Calculated properties

With DFT-PBE, we obtain for beta-quartz SiO2 a ΔE (vs. C2/c phase) of -27.77 meV atom⁻¹.